ωB97X-D3(BJ) run on homogeneous gas reaction Pt(CH₃)₂(CO)₂ + SiF₂ → Pt(SiF₂CH₃)(CH₃)(CO)₂ (bond insertion) finished: q_Hirshfeld(Pt) in the product = 0.18 e, q_Hirshfeld(Si) in the product = 0.34 e